Computed values

## monoclinic YRb<sub>3</sub>F<sub>6</sub> (No. 14)
HSE06 results
theoretical band gap: 8.42 eV

## triclinic BeZnMg<sub>3</sub>Se<sub>5</sub> (No. 1)
r2SCANh results
theoretical band gap: 3.71 eV

## triclinic VPbKO<sub>4</sub> (No. 2)
r2SCAN results
theoretical band gap: 3.45 eV

## orthorhombic CoRb<sub>2</sub>O<sub>3</sub> (No. 67)
HSE06 results
theoretical band gap: 3.07 eV

## triclinic (C<sub>3</sub>H<sub>3</sub>N<sub>3</sub>)<sub>2</sub>(I<sub>2</sub>) (No. 2)
r2SCAN+D4 results
theoretical band gap: 1.65 eV

## tetragonal BeZnMg<sub>2</sub>S<sub>4</sub> (No. 82)
DD-RSH-CAM with spin-orbit coupling results
theoretical band gap: 5.20 eV

## tetragonal PtNa<sub>2</sub>H<sub>4</sub> (No. 139)
r2SCANh results
theoretical band gap: 3.21 eV

## orthorhombic ThLi<sub>2</sub>O<sub>3</sub> (No. 65)
HSE06 results
theoretical band gap: 4.99 eV

## trigonal HfGa<sub>2</sub>Cl<sub>6</sub> (No. 162)
HSE06 results
theoretical band gap: 3.78 eV

## hexagonal LaHI<sub>2</sub> (No. 194)
HSE06 results
theoretical band gap: 3.98 eV

## orthorhombic Gd<sub>3</sub>LaO<sub>4</sub>Cl<sub>4</sub> (No. 38)
r2SCAN results
theoretical band gap: 4.49 eV

## Ba3BiO (Pm-3m)
PBE results
theoretical band gap: 0.00 eV

## orthorhombic IrMgLiO<sub>4</sub> (No. 74)
r2SCAN results
theoretical band gap: 0.72 eV

## tetragonal CoEu<sub>2</sub>Si<sub>2</sub>O<sub>7</sub> (No. 113)
r2SCANh results
theoretical band gap: 1.37 eV

## monoclinic InRbSe<sub>2</sub> (No. 15)
r2SCANh results
theoretical band gap: 2.92 eV

## ScInF₆ (scandium indium fluoride) (P3̄1c)
PBE results
theoretical band gap: 5.63 eV

## HfGeCl8 (P-1)
HSEsol results
theoretical band gap: 5.48 eV

## monoclinic FeSbTe (No. 14)
HSE06 results
theoretical band gap: 0.00 eV

## rhombohedral MgTeS<sub>3</sub>O<sub>12</sub> (No. 146)
HSE06 results
theoretical band gap: 4.89 eV

## Na₃MgNbO₅ (sodium magnesium niobium oxide) (P1)
HSE06 results
theoretical band gap: 5.55 eV

## orthorhombic FeMnO<sub>4</sub> (No. 65)
r2SCAN+U results
theoretical band gap: 0.00 eV

## tetragonal AlCuSi<sub>2</sub>P<sub>4</sub> (No. 121)
HSE06 results
theoretical band gap: 1.25 eV

## monoclinic Bi<sub>2</sub>Sr<sub>2</sub>O<sub>5</sub> (No. 11)
HSE06 results
theoretical band gap: 3.27 eV

## trigonal Ni<sub>5</sub>Ag<sub>4</sub>O<sub>10</sub> (No. 156)
r2SCAN results
theoretical band gap: 0.00 eV